Simulation summary

r²SCAN+U with independent particles and HSE06's gap, at long wavelengths gives Ca12Ti11H2O33 (P1) (gap: HSE06, wavelength: 589, thickness: 500) a long-wave refractive index by independent particles of 2.16 and a long-wave birefringence by independent particles of 0.021.